formula & system & theory & remark & ionization potential [eV] \\
\hline
WMoS$_{4}$ (tungsten molybdenum sulfide) & freestanding sheet, uniaxial strain of +1% in the sheet plane, transverse to the shortest primitive vector & DFT-PBE & - & 5.75 \\
SnO (tin oxide) & freestanding sheet, biaxial in-plane strain ε = -0.8% & PBE+D3 & - & 5.34 \\
SnSe$_{2}$ (tin selenide) & freestanding sheet & SCAN & - & 6.33 \\
WSSe & freestanding sheet, biaxial in-plane strain ε = +2% & DFT-PBE & doubtful & 5.71 \\
Bi3SbTe6 & sheet, +0.5% uniaxial strain along a shortest lattice vector & DFT-r2SCAN & doubtful & 5.51 \\
MoS$_{2}$ (molybdenum sulfide) & freestanding sheet, uniaxial strain of +0.8% in the sheet plane, transverse to the shortest primitive vector & HSE06@PBE & - & 6.09 \\
NbOBrI & freestanding sheet & rVV10 & - & 5.49 \\
SnGeS$_{2}$Se$_{2}$ & freestanding sheet, uniaxial Δa/a$_{0}$ = +1%, with a the shortest lattice vector & MS2 & - & 6.17 \\
Cu$_{2}$WS$_{4}$ (copper tungsten sulfide) & freestanding sheet & DFT-PBE & - & 5.56 \\
MgZnBr$_{4}$ (magnesium zinc bromide) & freestanding sheet & HSE03 & - & 7.82 \\
Ti$_{2}$Cl$_{3}$Br$_{3}$ & freestanding sheet, biaxial in-plane strain ε = +1% & PBE+rVV10L & doubtful & 5.08 \\
GeSe & freestanding sheet & HSE06@PBE & - & 4.40 \\
InSbSeTe$_{2}$ & freestanding sheet, constrained to the BiSbSeTe$_{2}$ lattice & DFT-PBE & doubtful & 5.46 \\
In$_{2}$SeS & freestanding sheet & DFT-HSE06 & doubtful & 6.81 \\
PbSe (lead selenide) & freestanding sheet & DFT-PBEsol & doubtful & 6.38 \\
SnSc$_{2}$Te$_{4}$ (tin scandium telluride) & freestanding sheet & DFT-PBEsol & - & 5.20 \\